First-principles data

Crystal & Symmetry & Method & Real part of the dielectric constant at a wavelength of 633 nm & Imaginary part of the dielectric function at 633 nm \\
\hline
GaZn4Sc5 & P4/mmm & r2SCAN & 0.45 & 21 \\